First-principles data

* bare C54-phase TiSi$_2$(001), Ta atom (in F4Ta; bonded to 4 F, and to 2 Si of the surface) of reacted TaF5 (split into F4Ta (on Si and Ti) and F (on Ti)), θ = 0.64 nm⁻²: RPBE ΔSCF on r2SCAN+rVV10 geometries (remark: its lab check passed, but had no case like this; the thin slab distorts; the surface is metastable, as it has a lower form; its calibration, in a metal, may not carry over; other products may be lower; less sure for a transition metal in a compound) core-level Ta 4f7/2 binding energy (from the Fermi level, calibrated to one measured line) 24.35 eV
* [Ga(C$_2$O$_4$)$_3$]3- in aqueous media, octahedral, singlet, ligand bound by 6 carboxyl O; ligand, in any protonation state: oxalate: ωB97M-V/SMD//B3LYP-D4 with 12 explicit outer waters total intrinsic atomic orbital charge on the outer waters -0.67 e
* amorphous In-Zn oxide (In:Zn = 1:2), Zn atom (bonded to 6 O; to 4 O without the defect; 2.53 Å from the defect) at interstitial H (charge +1; as a hydroxyl; nearest metals Zn at 2.3 Å, Zn at 2.4 Å, In at 2.5 Å, Zn at 2.5 Å and Zn at 2.6 Å): r2SCAN (remark: such values missed their lab check; a learned potential made the glass) quadrupole coupling C_Q of ⁶⁷Zn -16.2 MHz, field-gradient asymmetry η 0.47
* gaseous SiMe(SH), name: methyl(sulfanyl)silicon: binary-encounter-Bethe (BEB) theory on G0W0 levels//ωB97X-D3(BJ) (remark: not checked against measurements) total electron-impact ionization cross section at 10 eV 0.318 Å², total electron-impact ionization cross section at 12 eV 1.15 Å², total electron-impact ionization cross section at 15 eV 2.75 Å², total electron-impact ionization cross section at 20 eV 5.61 Å², total electron-impact ionization cross section at 30 eV 9.13 Å², total electron-impact ionization cross section at 50 eV 11.3 Å²
* amorphous In-Ga oxide (In:Ga = 3:1), In atom (bonded to 5 O; to 6 O without the defect; 2.67 Å from the defect) at an O vacancy (charge +2; the missing O was bonded to 3 In and 1 Ga; nearest metals Ga at 2.0 Å, In at 2.3 Å, In at 2.7 Å, In at 2.8 Å and In at 3.1 Å): HSE06 on r2SCAN geometries (remark: such values missed their lab check, which had only other elements; a learned potential made the glass) quadrupole coupling C_Q of ¹¹⁵In 331 MHz
* C$_2$H$_6$ on an a-Al$_2$O$_3$ slab with a surface density of 7.2 F per nm², associative (non-dissociative) adsorption at 0.90 nm⁻²: HSE06-D3//r2SCAN+rVV10 (remark: not checked against measurements; one small patch, and a learned potential made the glass; the surface is metastable, as it has a lower form) adsorption energy (negative if bound) -0.37 eV
* one adsorbed gold atom at a step with a triangular microfacet (B type) on the (0001) surface of cobalt: transition-state theory on r2SCAN+rVV10 with RPBE's prefactor (remark: this method missed its lab check on barriers) rate per path of descending the step by a hop (25 °C) 2e+07 s⁻¹, rate per path of descending the step by a hop (100 °C) 1.7e+08 s⁻¹, rate per path of descending the step by a hop (250 °C) 2e+09 s⁻¹, rate per path of descending the step by a hop (400 °C) 7.6e+09 s⁻¹
* a shorted capacitor of polar (Pca21) Hf0.5Zr0.5O2 (001) between RuAl(110) electrodes, 8 cation planes thick, ordered alloy, CsCl-type RuAl strained to fit the film, abrupt single-domain model, polarization counted from cubic fluorite, with 1/2 O removed and 1/2 N added for each outermost cation at its top interface, at the top electrode: PBEsol with a finer k-mesh on r2SCAN+rVV10 geometries (remark: the same calculation in r2SCAN+rVV10 missed its lab check; includes any change in the interface's bonding) change in the electron barrier on polarization switching (pointing away from the electrode minus toward it) -0.01 eV